Computed values

SbSOF9 (Pnma) was studied in r2SCAN+rVV10, where its density ρ equals 3.24 g cm⁻³, its formation energy ΔEcp relative to the most competing phases equals 36 meV per atom and its E_coh per atom equals 3.49 eV atom⁻¹. Within r²SCAN, MoCrAl2B2 (#38) is found to have a density ρ of 5.68 g cm⁻³, a formation energy ΔEcp relative to the most competing phases of 31 meV per atom, an E_coh per atom of 5.16 eV atom⁻¹ and an electronic density of states at the Fermi level N(EF) of 0.24 per eV per atom. MnFeB2 (#38) was studied in r²SCAN, where its density ρ equals 6.62 g cm⁻³, its formation energy ΔEcp relative to the most competing phases equals -13 meV per atom, its E_coh per atom equals 5.46 eV atom⁻¹ and its electronic density of states at the Fermi level N(EF) equals 0.35 per eV per atom. Er3Co2Ge4 (#12) was studied in r²SCAN, where its density ρ equals 9.23 g cm⁻³, its formation energy ΔEcp relative to the most competing phases equals 5 meV per atom and its electronic density of states at the Fermi level N(EF) equals 0.46 per eV per atom. ZnAl2Te4 (#82) was studied in r2SCAN+rVV10, where its density ρ equals 4.91 g cm⁻³, its formation energy ΔEcp relative to the most competing phases equals -24 meV per atom and its E_coh per atom equals 3.29 eV atom⁻¹. Experiment gives ZnAl2Te4 (I-4) a density of 4.95 g/cm³ (defect chalcopyrite, structure uncertain). Within r2SCAN+rVV10, Sr2NiZn (R3m) is found to have a density ρ of 4.04 g cm⁻³, a formation energy ΔEcp relative to the most competing phases of 7 meV per atom, an E_coh per atom of 2.75 eV atom⁻¹ and an electronic density of states at the Fermi level N(EF) of 0.62 per eV per atom. anti-K2NiF4-type Sr4Sb2O was studied in r²SCAN, where its density ρ equals 4.72 g cm⁻³, its formation energy ΔEcp relative to the most competing phases equals -72 meV per atom and its E_coh per atom equals 3.98 eV atom⁻¹. Within r²SCAN, B2 MgRh is found to have a density ρ of 7.16 g cm⁻³, an E_coh per atom of 4.04 eV atom⁻¹ and an electronic density of states at the Fermi level N(EF) of 0.449 per eV per atom. Ca2AlCrO5 (#46) was studied in r2SCAN+U, where its density ρ equals 3.75 g cm⁻³ and its formation energy ΔEcp relative to the most competing phases equals 2 meV per atom. Within r2SCAN+rVV10, chalcopyrite BeGeAs2 is found to have a density ρ of 4.90 g cm⁻³, a formation energy ΔEcp relative to the most competing phases of -66 meV per atom and an E_coh per atom of 3.76 eV atom⁻¹. B2 AuZn (#221) was studied in r²SCAN, where its density ρ equals 13.96 g cm⁻³, its formation energy ΔEcp relative to the most competing phases equals 10 meV per atom, its E_coh per atom equals 2.67 eV atom⁻¹ and its electronic density of states at the Fermi level N(EF) equals 0.23 per eV per atom. Nb3MoO6 (P1) was studied in r2SCAN+U, where its density ρ equals 6.72 g cm⁻³, its formation energy ΔEcp relative to the most competing phases equals 270 meV per atom and its electronic density of states at the Fermi level N(EF) equals 0.05 per eV per atom.